{"compound": "orthorhombic Cs2CuAuO2", "space_group": "Imm2", "method": "HSE06+D3", "magnetic moment per atom [μ_B/atom]": 0.0}
{"compound": "tetragonal LiNiO2", "space_group": "I41/a", "method": "r2SCAN+U", "magnetic moment per atom [μ_B/atom]": 0.0}
{"compound": "monoclinic RbLuHfO4", "space_group": "P2/c", "method": "HSE", "magnetic moment per atom [μ_B/atom]": 0.0}
{"compound": "alpha-MoTe2", "method": "r²SCAN", "magnetic moment per atom [μ_B/atom]": 0.0}
{"compound": "BaPbBi2", "space_group": "P4/mmm", "method": "r2SCAN+rVV10", "magnetic moment per atom [μ_B/atom]": 0.0}
{"compound": "Gd2PdAu", "space_group": "Fm-3m", "method": "GGA-PBE", "magnetic moment per atom [μ_B/atom]": 0.0}
{"compound": "NbRuSn", "space_group": "F-43m", "method": "r²SCAN", "magnetic moment per atom [μ_B/atom]": 0.0}
{"compound": "rhombohedral Zr2PSe2", "space_group": "R-3m", "method": "r2SCAN+rVV10", "magnetic moment per atom [μ_B/atom]": 0.0}